DFT results

SiO2(101) (α-cristobalite) with a surface hydroxyl density of 4.9 nm⁻² in the form of single silanols, etch step (*O)2SiF2 + H2O(g) → (*O)SiF2(OH) + *OH (H2O breaking the Si-O back bond; once the site has reacted with 1 HF), lateral cell area of 1.63 nm² / r2SCAN+rVV10 / r(Si-O) at the TS, bond formed: 1.74 angstrom / r(O-H) at the TS, bond formed: 1.24 angstrom / r(O-H) at the TS, bond broken: 1.19 angstrom / r(Si-O) at the TS, bond broken: 1.88 angstrom / lower bound on the imaginary frequency of the transition state: 1050 cm-1